DFT results

formula  space group  method  remark  result
Ti5As2  Cmmm  r²SCAN+rVV10  -  formation energy from the elements -0.81 eV atom⁻¹
monoclinic Fe1 H1 Ni1 O6 Te1  Pc  a test of r²SCAN+U's magnetic order (no splitting calculated)  not an altermagnet  HSE06 mean altermagnetic band splitting 0.000 eV
orthorhombic Gd1 In1 O2  Pmmn  r2SCAN  -  maximum local magnetic moment 6.85 Bohr magnetons; net magnetization 0.00 T; abs(P(E_F)) 0.00 %; energy gain of the FM state over the most stable alternative spin configuration -8 meV per magnetic atom
trigonal Ge1 Li2 Mn9 O12  P3m1  r²SCAN+U  -  volume per atom 12.7 A^3/atom
trigonal Co1 Fe7 Ta3 Zr1  P3m1  PBEsol  -  maximum local magnetic moment 1.27 Bohr magnetons; net magnetization 0.10 T; abs(P(E_F)) 2 %; energy gain of the FM state over the most stable alternative spin configuration -18 meV per magnetic atom
triclinic Cu2 F10 Na4 Ni1  P-1  r2SCAN  -  total magnetic moment per atom 0.00 μB per atom
monoclinic Cu1 In1 N4 Si1 Sn2  Cc  r²SCAN+rVV10  -  calculated band gap 0.98 eV
orthorhombic C1 Mn7  Pmm2  r2SCAN  the magnetic order is undecided  total magnetic moment per atom 0.54 μB per atom